DFT results

Ga2In2As3P (C2) by r2SCANh (remark: doubtful: it includes the strain energy of another functional's geometry) → E_mix (ref. InGaP2 and InGaAs2, both I-42d) 3.155 meV atom⁻¹